Computed values

When Sr4FeCo3N8 (Cm) is calculated with DFT-LDA, the calculated band gap E_g is 0.00 eV.
When NiCu (Pmma, #51) is calculated with r2SCAN meta-GGA, the calculated band gap E_g is 0.00 eV.
We ran HSE12 on CaPd2Sn (P6_3/mmc, #194) and found that its calculated band gap E_g is 0.00 eV.
We ran vdW-DF3-opt1 on the (001) surface of Ba2Sr3Ca4 (C2/m) (8.6 Å film) and found that its calculated band gap E_g is 0.00 eV.
We ran DFT-LDA on the (110) facet of BaIrIn2 (Cmcm, #63) (8.2 Å slab) and found that its calculated band gap E_g is 0.00 eV.
When the (100) facet of CoAgAl2 (I-4m2, #119) (9.1 Å slab) is calculated with HSE06 hybrid DFT, the calculated band gap E_g is 0.00 eV.
When CsRbLi2Mo2O8 (P3, #143) is calculated with DD-r2SCANH, the calculated band gap E_g is 8.59 eV.
When the (101) facet of C11b Ti2Pd (14.7 Å slab) is calculated with GGA-PBEsol, the calculated band gap E_g is 0.00 eV.
When the (101) facet of Sr2PdIn2Sn4 (I4/mmm, #139) (5.7 Å slab) is calculated with HSE06 hybrid DFT, the calculated band gap E_g is 0.00 eV.
When the (100) facet of BaZnInGa2 (Imm2, #44) (11.3 Å slab) is calculated with HSE06 hybrid DFT, the calculated band gap E_g is 0.00 eV.
We ran r2SCAN+SOC on BaPd2SnSb (P4/nmm, #129) and found that its calculated band gap E_g is 0.00 eV.
When PdNb2Se6 (C2/m, #12) is calculated with HISS, the calculated band gap E_g is 0.00 eV.
When ScInSe2 (R-3m) is calculated with evGW@r2SCAN, the calculated band gap E_g is 0.61 eV.
When a film, in (100) orientation, of Ta4Cr (t_film ≈ 7 Å, surface ∥ parent {210}_cubic) is calculated with r2SCAN meta-GGA, the calculated band gap E_g is 0.00 eV.
We ran r2SCAN meta-GGA on the (11-20) facet of ScZrCu4Ga2 (P-6m2, #187) (10.4 Å slab) and found that its calculated band gap E_g is 0.00 eV.
We ran HSEsol on a film, in (001) orientation, of NaP (sodium monophosphide) (approx. thickness 10 Å, K instead of the outermost Na) and found that its calculated band gap E_g is 1.15 eV.